Simulation summary

* ordered Hf0.5Zr0.5O2 (Pc), defect pair of a W-for-Hf substitution and the H interstitial, polar orthorhombic phase, Hf and Zr in alternate (001) planes, charge +1, spin 1, about C1 symmetry, nucleus: W with 7 O at 2.03 to 2.21 Å and 1 H at 2.41 Å, part of the defect and with the most spin: DFT-HSE06 (remark: transition-metal guests' couplings missed their lab check; much of the isotropic part may be the PAW potential's error; the PAW potential made test molecules' isotropic parts too large; the orbital term is left out, and may be large; the isotropic part lacks core polarization; in a test radical the isotropic part was over 25% off the all-electron value) isotropic component of the ¹⁸³W hyperfine interaction -186 MHz